DFT results

r2SCAN gives a peroxide defect formed by hole self-trapping (charge state +2) in amorphous In-Ga-Zn-O (In:Ga:Zn = 1:3:6) (on atoms within a few Å of an O site at the top of the valence band, originally bonded to Zn at 1.83 Å, Zn at 1.84 Å, Zn at 1.89 Å) (remark: a learned potential made the glass; not checked against measurements, and a related check on crystals missed; one site in one model; the holes would rather be in the valence band) a transition level ε(2+/0) measured down from the CBM of 2.02 eV and a transition level ε(2+/0) measured from the VBM of -0.50 eV.
ωB97M-V/SMD//B3LYP-D4 predicts that the reaction of the F⁻ anion with the silicon nitride model compound Si(NHSiH3)2(NH2)-NH2 to break the Si–N bond under aqueous conditions (3 further explicit waters, etchant at 1 mol/L, associative path) (remark: this method missed its lab check; the change with temperature is unreliable; ωB97M-V's Si-N barriers are far below those from measured etch rates) has a Gibbs energy of activation at 80 °C taken as the largest increase from the reactants or any preceding minimum of 70.1 kJ mol⁻¹ and a common logarithm of the transition-state theory (TST) rate per bond per second in 1 molar etchant at 80 °C of 2.5.
PBE0-D3(BJ) predicts that the gas-phase reaction B(iPr)3 → B(iPr)2 + iPr (remark: not checked against measurements) has a bond-breaking enthalpy at 298 K of 381.0 kJ mol⁻¹ and a ΔS_rxn at 298 K and 1 bar of 219 J/(mol K).
a collision-limit estimate on PBE0-D3(BJ) predicts that the gas-phase reaction AlMe2I → AlMe2 + I (remark: not checked against measurements) has a log10 k_∞ (s⁻¹), upper bound, 200 °C of -23.0, a log10 k_∞ (s⁻¹), upper bound, 300 °C of -16.2 and a log10 k_∞ (s⁻¹), upper bound, 400 °C of -11.4.
optB88-vdW//rev-vdW-DF2 predicts that IrCl3* + SiI3* → IrCl2* + SiClI3* on the Si-terminated IrSi(011) surface (b < a < c) (remark: this method puts whole depositions too far uphill; a bond is so stretched that an adsorbate may be little more than its pieces) has a surface reaction energy ΔE, each adsorbate in its own cell of 0.81 eV.
PBEsol ΔSCF on r2SCAN+rVV10 geometries gives a surface O atom (bonded to Zn, and to W of the adsorbate; 0.5 Å above the adsorbate-free surface's top heavy atom) beside the adsorbed product of the step O-H* + WF6 → O-WF5* + HF on hydroxylated w-ZnO(0001) with a bridging OH coverage of 5.6 nm⁻² (coverage 0.92 per nm²) (remark: its lab check passed, but had no case like this; the slab has an unscreened polarization field; the slab's own field lowers the top's lines by roughly 0.2 eV against the substrate's; the product may have lower forms; less sure, as electrons probably drifted into a level that the hole pulls down) an O 1s core-electron binding energy (CEBE) from the adsorbate-free substrate's vacuum level on a scale anchored to one measured line of 533.89 eV and an O 1s BE shift from the substrate signal of 0.36 eV.
r2SCAN+rVV10 predicts that an O atom (in CHO2; bonded to H and C) of reacted HCOOH (split into CHO2 (on Rh) and H (on Rh)) on adsorbate-free Rh (111) facet (coverage 1.01 per nm²) (remark: other products may be lower) has an O-H bond distance of 0.97 Å, an O-C bond distance of 1.33 Å and a height along the surface normal, measured from the adsorbate-free slab's topmost heavy atom of 3.0 Å.
scalar-relativistic PBE0 gives a pair of neutral V and Ga atoms in vacuum (lowest electronic state found, head-on collision, by centre-of-mass energy) (remark: not checked against measurements) an apsis of the collision at 1 eV of 1.883 Å, an apsis of the collision at 3 eV of 1.754 Å, an apsis of the collision at 10 eV of 1.523 Å, an apsis of the collision at 30 eV of 1.261 Å, an apsis of the collision at 100 eV of 0.989 Å and an apsis of the collision at 300 eV of 0.745 Å.
ωB97M-V/SMD//B3LYP-D4 predicts that the aqueous cleavage of the Si-Ge bond of Si(GeH3)(OH)2-GeH3 (a cluster model of SiGe) by HF with acetic acid (3 further explicit waters, etchant at 1 mol/L, its parts already together, associative path) (remark: this method missed its lab check) has a relative free energy of the product complex (PC) at 25 °C, with the sum of the isolated reactants set to zero of -97.7 kJ mol⁻¹.
transition-state theory on rev-vdW-DF2//r2SCAN+rVV10 predicts that the reaction Hf(NMe2)4 → Hf(NMe2)3* + NMe2* (Hf(NMe2)4 = tetrakis(dimethylamido)hafnium) at a full inhibitor layer of N,N-dimethylaniline (bound by PhNMe2 → C8H10N* + ½ H2; 1.9 per nm²) on bare (0001) face of ruthenium (1.57 nm² cell, gas at 10 Pa) (remark: not checked against measurements; from a constrained structure, not a true saddle; the inhibitors move aside, over an unknown barrier; the product can fall back, so it assumes a further step that takes 1 s; with estimated vibrations) has a log10 of the net turnover frequency in s⁻¹ at 150 °C, neglecting competing reactions of -24.3, a log10 of the net turnover frequency in s⁻¹ at 250 °C, neglecting competing reactions of -23.2 and a log10 of the net turnover frequency in s⁻¹ at 350 °C, neglecting competing reactions of -22.7.
r2SCAN predicts that an In atom (bonded to 5 O; 3.22 Å from the defect) at an O vacancy holding one H (charge +1; as H on metal; the missing O was bonded to 4 In; nearest metals In at 2.2 Å, In at 2.2 Å, In at 2.3 Å, In at 2.3 Å and In at 3.4 Å) in amorphous indium gallium zinc oxide with an atomic ratio of In:Ga:Zn = 10:1:1 (remark: not checked against measurements; a learned potential made the glass; without the cell's charged background, about 0.2 eV higher per unit of positive charge; with the core hole its sign may differ) has an initial-state In 1s binding energy relative to the average for indium in the defect-free film of 0.35 eV and a ΔE_B(In 1s, initial state) with respect to the same site in the defect-free cell of 0.05 eV.
scalar-relativistic MP2 gives a pair of neutral V and Nb atoms in vacuum (lowest electronic state found, relative to the separate atoms) (remark: not checked against measurements; far from CCSD(T), as second order isn't enough) a pair potential V(r) at r = 1.2 Å of 27.64 eV, a pair potential V(r) at r = 1.3 Å of 11.55 eV, a pair potential V(r) at r = 1.4 Å of 1.470 eV, a pair potential V(r) at r = 1.5 Å of -4.726 eV and a pair potential V(r) at r = 1.6 Å of -8.416 eV.
rev-vdW-DF2 on r2SCAN+rVV10 geometries gives one Xe atom in amorphous sp²-bonded BN (at one cell's bottleneck, in a ring of 8 B and 8 N atoms, centred 2.44 Å from the nearest atom of the undisturbed glass, closest contact Xe to B 2.63 Å) (remark: not checked against measurements; the glass is a bond-switching model) a percolation barrier for permeation through the glass, measured from the free gas of 3.22 eV and an energy barrier for diffusion along the easiest path through the glass (highest point minus lowest-energy site) of 2.84 eV.
rev-vdW-DF2 on r2SCAN+rVV10 geometries predicts that Cr adatom on freestanding h-BN (monolayer) with a Stone-Wales bond-rotation defect (remark: the same calculation in r2SCAN+rVV10 missed its lab check; the atom heals the defect; the highest hop lies on one face, not in the crossing) has a transition-state energy relative to the isolated atom, for passage through the sheet of -0.03 eV and a relative energy of the pass-through transition state (zero: adatom on pristine sheet) of 0.21 eV.
HSE06-D3(BJ)//r2SCAN+rVV10 predicts that the etch step F2(g) → F (on a further Si) + F (on its neighbour Si), with the surface's Si-Si parted (the first reaction of F2 near the Si-Si dimer bond of (*Si)2(*SiH)SiH; doped with P; P in place of a subsurface Si, two bonds from the site) on Si(100)-(2×1), with one H on each dimer atom (1.18 nm² cell) (remark: not checked against measurements; the path was followed in a higher electronic state) has a ΔE from the separated reactants to the product of -5.88 eV.
r2SCAN + defect scattering theory predicts that Cl_Ni in Ni2 Si1 (Pnma, #62) (the 4c Ni site whose nearest neighbor is Si at 2.32 Å) (remark: not checked against measurements) has a Δρ_0,avg/c in the dilute limit of 33.8 μΩ cm per at.%, a residual resistivity increase per at.% of defects along [100], dilute limit of 30.6 μΩ cm per at.%, a specific residual resistivity along the b axis (dilute limit) of 31.2 μΩ cm per at.% and a residual resistivity increase per at.% of defects along [001], dilute limit of 39.5 μΩ cm per at.%.